Computed values

compound, symmetry, system, functional, remark, result
Al₂Ga₂PAs₃, "Pm, no. 6", "neutral Al vacancy (next to 4 As), supercell of 32 atoms", DFT-PBEsol, "doubtful: the moment doesn't fit the electron count, so bands are partly filled on this k-mesh", net spin magnetisation per cell 1.678 μB; largest local spin magnetic moment μ_spin 0.138 μB
Ga₂AlP₃, "I-4m2, no. 119", "(100) surface plane, film 5.8 angstroms in thickness", DFT-PBE, -, ionisation energy 5.51 eV
SrCo₂P₂, "I4/mmm, no. 139", "(101) surface plane, film 7.1 angstroms in thickness", DFT-PBEsol, -, net magnetization 0.00 μ_B/atom
InGaZnO₄, "R3m, no. 160", "(11-20) surface plane, film 8.2 angstroms in thickness", DFT (LDA), -, γ_surf 1.32 J/m²
InGaAl₂O₆, "Cm, no. 8", "N substitutional on O (next to 2 Al, 1 Ga and 1 In), on 1 of 18 sublattice sites", DFT-PBEsol, -, theoretical largest gap near E_F 2.121 eV; theoretical gap between the highest occupied and lowest unoccupied levels 0.448 eV
rutile MgF₂, "P4₂/mnm, no. 136", "(110) surface plane, film 9.8 angstroms in thickness", DFT-PBEsol, -, electron affinity χ 2.93 eV
Li₂ZnGe, "F-43m, no. 216", "(110) surface plane, film 8.6 angstroms in thickness", DFT (LDA), -, DOS near E_F (about ±0.2 eV) 0.091 states/eV per atom
PdSe₂, "Pa-3, no. 205", "(100) surface plane, film 15.8 angstroms in thickness", DFT-r2SCAN, -, DOS near E_F (about ±0.2 eV) 0.470 states/eV per atom
HfSnZr₂O₈, -, isolated sheet, DFT-r2SCAN, doubtful: it includes the strain energy of another functional's geometry, E_f -3.04 eV atom⁻¹
GeSi₃O₈, "C2, no. 5", "neutral Si vacancy (site 1 of 2), supercell of 24 atoms", HSE06@PBE, -, theoretical largest gap near E_F 2.711 eV; theoretical gap between the highest occupied and lowest unoccupied levels 2.076 eV; net spin magnetisation per cell 4 μB; largest local spin magnetic moment μ_spin 0.561 μB
double perovskite MgLa₂TiO₆, -, "(010) surface plane, film 5.6 angstroms in thickness", DFT (LDA), doubtful: it includes the strain energy of another functional's geometry, γ_surf 1.38 J/m²
HfTi₂SiO₈, "C222, no. 21", -, DFT-HSE06, -, theoretical band gap 3.76 eV
PbF₄, "I4/mmm, no. 139", "isolated sheet, layer count 2", PBE+D3(BJ), -, conduction-band effective mass 0.91 m0
CsCl-type LiAg, -, -, PET-MAD-S 1.6 (machine-learned potential), -, E_f -0.17 eV atom⁻¹
Na₂CuW₂O₈, "P-1, no. 2", -, DFT-PBE, doubtful, net magnetization 0.08 μ_B/atom
ScCd3, P63/mmc, "(0001) surface, 7.2 Å film", rev-vdW-DF2, -, E_vac − E_F 4.20 eV